Calculated properties

film of cubic CuI(100) on chalcopyrite CuAlTe<sub>2</sub>(001), fit 3 / r²SCAN+rVV10 with HSE06 band edges (remark: not checked against measurements) / valence offset (film less substrate): 0.00 eV / conduction offset (film less substrate): 0.45 eV